Task: estimate the PBE+D3(BJ) result for S-site As (site 2 of 3) in NbWS3Se (P3m1) (1 in every 12 substituted).
Answer: unit-cell edge length a 3.274 Å, length of lattice vector c 12.03 Å, average distance from the dopant site to its 3 nearest neighbors 2.544 Å and ΔV_atom/V_atom 0.022 %

Task: estimate the RPBE result for ZrCuSiAs(100) (P4/nmm) (thickness t = 3.6 Å) (remark: doubtful: it includes the strain energy of another functional's geometry).
Answer: E_surf 1.33 J/m2

Q: What does PET-MAD-S 1.6+D3(BJ) (machine-learned potential) give for a sheet of InGaS2 (R3m) (1 layer)?
A: The formation energy from the elements is -0.71 eV/atom.

Task: estimate the PBEsol result for the (11-20) surface of Zn2AsBr (R3m) (10.1 Å film).
Answer: calculated direct band gap 0.788 eV